DFT results

## LiAg3TiSeS3 (R3m)
PBEsol+U results
remark: doubtful: the cell and its end members may not have kept one structure
ΔH_mix relative to LiAg3TiSe4 (P-43m) and LiAg3TiS4 (P-43m): -0.812 meV atom⁻¹

## rhombohedral TiAg3LiSe3S (R3m, No. 160)
LDA results
remark: doubtful: it includes the strain energy of another functional's geometry
ΔH_mix relative to LiAg3TiSe4 (P-43m) and LiAg3TiS4 (P-43m): -1.484 meV atom⁻¹